[DFT-PBEsol] Ag2 Cd1 S4 Si1 in I4̄2m: atomic volume = 21.6 Å³ per atom
[rVV10] C₇H₄F₂Se in P2₁/m (remark: without LO-TO splitting): maximum zone-center phonon frequency (no LO-TO splitting) = 3112 1/cm
[rev-vdW-DF2] Au1 S1 Te1 Y1 in R3̄m: atomic volume = 26.6 Å³ per atom
[hybrid DFT (HSE06)] Cd1 Pb3 Se4 in Amm2, pressure: 1 GPa (remark: doubtful): extinction coefficient at 589 nm = 0.998
[HSE06+D3(BJ)] C₈H₆N₂O₂Te₄ in P1̄, pressure: 1.5 GPa (remark: doubtful): computed smallest direct gap = 0.382 eV
[hybrid DFT (HSE06)] ordered AlP₀.₂₅As₀.₂₅Sb₀.₅ in Cm, +3% uniaxial deformation along [001], cell otherwise fixed: computed VBM–CBM gap = 1.49 eV
[GW (G0W0@r2SCAN)] ZrGeO4 in P4/nbm, +2% biaxial strain in the (001) plane: computed smallest direct gap = 5.113 eV
[SevenNet-0 (machine-learned potential)] Cs3 In3 P2 in R3̄m (remark: doubtful: it relaxed to a cell whose proportions differ from the given one's by over 8%; without LO-TO splitting): maximum zone-center phonon frequency (no LO-TO splitting) = 204 1/cm
[DFT (r2SCAN)] Mo4HfSiN2 in P-6m2: ΔEf = -0.12 eV per atom
[DFT-PBEsol] Be1 Mn2 Se2 Te1 in P3m1 (remark: not the ground state): lowest zone-center optical phonon frequency (negative if imaginary) = 34.63 1/cm
[hybrid DFT (HSE06)] Al1 Ga1 O7 Zn4 in P6₃/mmc, +3% (0001) biaxial strain, out-of-plane dimension fixed: computed VBM–CBM gap = 2.89 eV
[DFT (LDA)] As1 Au1 Sr1 in P6̄m2: ΔEf = -0.94 eV per atom